First-principles data

According to r2SCAN+rVV10, the reaction Hf(NO3)4 → Hf(NO3)3* + NO3* at a full inhibitor layer of butanethiol (bound by BuSH + OH* → C4H9S* + H2O; 3.3 per nm²), less one molecule per cell, on a-HfO2 (6.7 OH/nm²) (lateral cell area: 1.19 nm²) (remark: not checked against measurements; in the adsorbed product the ligand only bridges to the surface; one patch of a glass that a learned potential made) has a reaction energy before product desorption, relative to the separated reactants of -1.36 eV.